Calculated properties

Hf2ZrIrAu2Al3 (Amm2), Nb substituting for Zr, 1 in 4 by PBEsol => energy of substitution 1.2 eV
Ca-Pt-Pd-Sn compound Ca<sub>2</sub>PtPdSn<sub>4</sub> (Amm2, No. 38), gold atom occupying a palladium lattice site (Au<sub>Pd</sub>), 1 out of 4 by vdW-DF3-opt1 (remark: doubtful: it includes the strain energy of another functional's geometry) => energy of substitution 0.7 eV